Within DFT (LDA), CdPbSnS3 (space group Pm) (remark: doubtful: it includes the strain energy of another functional's geometry) is found to have an energy of mixing from Pb2SnS3 and Cd2SnS3 in the P21/m structure of 37.52 meV/atom.